Simulation summary

Within r2SCAN meta-GGA, the C-Hf pair (CSi–HfSi) in β-trisilicon tetranitride (total magnetization (μB): 0 for q = 0, 1 for q = -1) (remark: this method missed its lab check) is found to have a (-1/0) defect level above the top of the valence band of 2.82 eV and a (-1/0) defect level below the bottom of the conduction band of 2.16 eV.
Within HISS, a substitutional Pb impurity at the Cd site (PbCd) in sphalerite-type cadmium(II) telluride (total magnetization (μB): 0 for q = +2, 1 for q = +1) (remark: this method missed its lab check) is found to have a (+1/+2) defect level above the top of the valence band of 0.20 eV and a (+1/+2) defect level below the bottom of the conduction band of 1.65 eV.
Within r2SCAN meta-GGA, the Mg-S pair (MgGa–SO) in monoclinic gallium sesquioxide (most stable geometry for each charge state) (remark: not checked against measurements) is found to have a (+1/+3) defect level above the top of the valence band of 0.77 eV, a d(ET − EV)/dp, +3/+1 level of -14 meV/GPa and a d(EC − ET)/dp, +3/+1 level of 59 meV/GPa.
Within HSE06 on r²SCAN geometries, an extra Co atom in amorphous As2Se3 (mean over cells' lowest sites) (remark: not checked against measurements; a learned potential made the glass; the guest binds to a flaw of the glass in some cells; this method may prefer other sites) is found to have a (0/+2) defect level above the top of the valence band of 0.64 eV and a (-1/0) defect level above the top of the valence band of 1.16 eV.
Within HSE06 hybrid DFT, an adatom of Cr on free-standing monolayer 1T-HfS2 (remark: depends on the cell's size; such values missed their lab check) is found to have a (-2/-1) defect level above the top of the valence band of 2.60 eV, a (-2/-1) defect level below the bottom of the conduction band of -0.42 eV and a (-1/-2) charge transition level relative to the vacuum level of -4.46 eV.
Within DD-r²SCAN, the Cd-Ga pair (Cd_Ga–Ga_i) in wurtzite gallium mononitride (P63mc, no. 186) (most stable geometry for each charge state) (remark: not checked against measurements) is found to have a (0/+2) defect level above the top of the valence band of 3.03 eV, a d(ET − EV)/dp, +2/0 level of 14 meV/GPa and a d(EC − ET)/dp, +2/0 level of 24 meV/GPa.
A substitutional Au impurity at the Zr site (AuZr) in rhombohedral lead zirconate titanate 50/50 (R3m, no. 160) was studied in r²SCAN with HSE06 band edges + a polaron self-interaction correction (remark: spin-orbit coupling matters here, and is left out; less sure for a partly filled d or f shell; the host's gap is unsure), where its (-2/+1) defect level above the top of the valence band equals 1.26 eV, its (-2/+1) defect level below the bottom of the conduction band equals 2.62 eV, its (-3/-2) defect level above the top of the valence band equals 1.31 eV and its (-3/-2) defect level below the bottom of the conduction band equals 2.57 eV.
Li on Ba's site in rhombohedral BaTiO3 (R3m) was studied in HSE06 hybrid DFT (remark: the host's gap is unsure; not checked against measurements), where its (+1/+3) defect level above the top of the valence band equals 0.86 eV, its (+1/+3) defect level below the bottom of the conduction band equals 3.30 eV, its (-1/+1) defect level above the top of the valence band equals 0.91 eV and its (-1/+1) defect level below the bottom of the conduction band equals 3.24 eV.